| crystal | system | functional | remark | N$_{contacts}$/A for O(film)–Ag(electrode) [per nm²] | shortest distance from a film oxygen atom to an electrode silver atom [Å] | average O(film)–Ag(electrode) contact distance [Å] | N$_{contacts}$/A for Ti(film)–Ag(electrode) [per nm²] | shortest distance from a film titanium atom to an electrode silver atom [Å] | average Ti(film)–Ag(electrode) contact distance [Å] |
|---|---|---|---|---|---|---|---|---|---|
| a shorted capacitor of tetragonal (P4mm) BaTiO3 (001) between Ag(001) electrodes | 16 cation planes thick, ending in TiO2 below and BaO above, fcc Ag strained to fit the film, abrupt single-domain model, polarized toward the top interface, reached by spontaneous reversal from the opposite polarity, at the interface that the polarization points away from | r²SCAN+rVV10 | not checked against measurements | 12.7 | 2.33 | 2.33 | 25.4 | 3.19 | 3.19 |